{"compound": "Pb2Ge2SeSTe2", "space_group": "Pm", "method": "DFT-HSE06", "enthalpy of formation [eV atom⁻¹]": -0.29}
{"compound": "ordered Sn0.125Ge0.875", "space_group": "I-42m", "method": "DFT-HSE06", "enthalpy of formation [eV atom⁻¹]": 0.03}
{"compound": "ordered Hf0.75Zr0.25O2", "space_group": "Pm", "method": "DFT-PBEsol", "enthalpy of formation [eV atom⁻¹]": -3.47}
{"compound": "Cs3ZnF6", "space_group": "P-1", "method": "DFT-PBEsol", "enthalpy of formation [eV atom⁻¹]": -2.39}
{"compound": "ordered YPd2Sn0.5Si1.5", "space_group": "Amm2", "method": "DFT-r2SCAN", "enthalpy of formation [eV atom⁻¹]": -0.90}
{"compound": "Cd3ZnS3Se", "space_group": "Pm", "method": "DFT-HSE06", "enthalpy of formation [eV atom⁻¹]": -0.81}
{"compound": "LaSbO4", "space_group": "I41/a", "method": "DFT-PBEsol", "enthalpy of formation [eV atom⁻¹]": -2.36}
{"compound": "BeZnPb2Sb3P", "space_group": "P1", "method": "PET-OMat-S (machine-learned potential)", "enthalpy of formation [eV atom⁻¹]": 0.07}
{"compound": "Ag2CdGeSe2Te2", "space_group": "Fmm2", "method": "rVV10", "remark": "doubtful: it includes the strain energy of another functional's geometry", "enthalpy of formation [eV atom⁻¹]": -0.14}
{"compound": "Ba4AsBr5", "space_group": "Immm", "method": "optB86b-vdW", "remark": "doubtful: it includes the strain energy of another functional's geometry", "enthalpy of formation [eV atom⁻¹]": -2.21}
{"compound": "ordered NbNiSi0.75Ge0.25", "space_group": "I4mm", "method": "DFT-r2SCAN", "enthalpy of formation [eV atom⁻¹]": -0.66}
{"compound": "Cu6MgAl", "space_group": "Fm-3m", "method": "WC", "enthalpy of formation [eV atom⁻¹]": -0.12}
{"compound": "K3Bi3Te2SSe3", "space_group": "Cm", "method": "PET-OMat-S (machine-learned potential)", "enthalpy of formation [eV atom⁻¹]": -0.72}
{"compound": "ordered Ba0.5Sr0.5CaGe", "space_group": "Pmn21", "method": "TPSS", "remark": "doubtful: it includes the strain energy of another functional's geometry", "enthalpy of formation [eV atom⁻¹]": -0.66}
{"compound": "Re4S3Se5", "space_group": "P3m1", "method": "r2SCAN+rVV10+SOC", "enthalpy of formation [eV atom⁻¹]": -0.22}
{"compound": "ordered Zn0.5Hg0.5S0.25Se0.75", "space_group": "P3m1", "method": "r2SCAN+D3(BJ)", "enthalpy of formation [eV atom⁻¹]": -0.53}